Within PBE, GeSi5N8 (Pm) (+3% uniaxial strain along [010]) is found to have a d_max from Si to its first coordination shell of 1.792 Å and an average lateral strain of -0.554 %.
Within PET-MAD-S 1.6 (machine-learned potential), B20 CoSi (+1.5% biaxial strain in the (001) plane) is found to have a V/N of 10.7 Å^3/atom.
Within SevenNet-l3i5 (machine-learned potential), HfSi2GeO8 (Pm) is found to have a ΔHf of -2.50 eV atom⁻¹.
Within RPBE, NaLiTaNbO6 (R3) is found to have a reciprocal of the direction-averaged inverse hole effective mass of 3.247 m₀.
Within r²SCAN+D3(BJ), La2Ag3Cu3Al4 (Amm2) is found to have a calculated VBM–CBM gap of 0.00 eV.
Sc2Ti2O7 (C2/m) (-0.75% biaxial strain in the (010) plane) was studied in r2SCAN, where its V/N equals 13.1 Å^3/atom.
Within r²SCAN+D3(BJ), BiSb3Se3Te3 (R3m) is found to have a V/N of 30.3 Å^3/atom.
Within rSCAN, Hf2ZrWSi4 (Pmmm) (at 12 GPa) is found to have a DOS within ~0.2 eV of EF of 0.469 states/eV per atom.